DFT results

[r2SCAN+U] Mg2MnAsO6 in #1, 300 K: a-axis κ_ph within one 100 nm crystallite = 8.7 W/(m·K), intragranular κ_lat along the b axis (grain size 100 nm) = 7.9 W/(m·K), c-axis κ_ph within one 100 nm crystallite = 8.8 W/(m·K)
[r²SCAN] Nd3TaO7 in C2221 (remark: signs depend on the cell's orientation): r41 Pockels coefficient = 0.59 pm/V, r63 Pockels coefficient = -0.21 pm/V, r52 Pockels coefficient = 0.12 pm/V
[r2SCAN+U] MgMoF6 in #148: average self-force constant of Mg = 180 N/m, average self-force constant of Mo = 608 N/m, average self-force constant of F = 127 N/m
[r2SCAN+rVV10] 2H-tungsten disulphide, 300 K: phonon frequency below which 50% of the heat is carried = 106 cm^-1, phonon frequency below which 90% of the heat is carried = 143 cm^-1